Calculated properties

Crystal  Symmetry  Functional  Result  observed
Pb₂Ga  No. 139  DFT-PBEsol  mass per unit volume 10.26 g/cm^3; average nearest-neighbor distance 3.166 Å; cell length a 3.464 Å; c lattice constant 13.06 Å; average distance from the Ga site to its 10 nearest neighbors 3.226 Å  -
YAuTi₂O₆  No. 31  DFT-r2SCAN  mass per unit volume 6.647 g/cm^3; average nearest-neighbor distance 1.950 Å; cell length a 7.355 Å; b 5.985 Å; c lattice constant 5.421 Å; average distance from the Au site to its 3 nearest neighbors 2.254 Å  -
ZnGeO2  P4/nmm  rev-vdW-DF2  mass per unit volume 5.185 g/cm^3; average nearest-neighbor distance 2.025 Å; cell length a 3.798 Å; c lattice constant 7.550 Å; average distance from the Zn site to its 4 nearest neighbors 1.987 Å  -
CoRu₂Si₆  No. 164  DFT-PBE  mass per unit volume 5.527 g/cm^3; average nearest-neighbor distance 2.365 Å; cell length a 3.762 Å; c lattice constant 10.53 Å; average distance from the Ru site to its 8 nearest neighbors 2.479 Å  -
Ga₂NCl  No. 31  rev-vdW-DF2  mass per unit volume 4.408 g/cm^3; average nearest-neighbor distance 2.177 Å; cell length a 3.102 Å; b 10.40 Å; c lattice constant 4.411 Å; average distance from the Ga site to the atoms in its nearest-neighbour shell 2.238 Å  -
cubic strontium titanium oxide  -  DFT-PBEsol  mass per unit volume 5.167 g/cm^3; average nearest-neighbor distance 2.107 Å; cell length a 3.892 Å; average distance from the Ti site to its 6 nearest neighbors 1.946 Å  density 5.13 g/cm³ (synthetic), a = 3.91 Å (cubic perovskite)
ordered Sn₀.₅Ge₀.₅S  No. 99  r2SCAN+rVV10  mass per unit volume 4.538 g/cm^3; average nearest-neighbor distance 2.586 Å; cell length a 4.697 Å; c lattice constant 4.237 Å; average distance from the S site to its 4 nearest neighbors 2.621 Å  -
ordered PbS₀.₅Se₀.₅  No. 12  DFT-PBEsol  mass per unit volume 8.103 g/cm^3; average nearest-neighbor distance 2.977 Å; cell length a 14.06 Å; b 4.238 Å; c lattice constant 7.338 Å; conventional unit-cell parameter β 100.0 °  -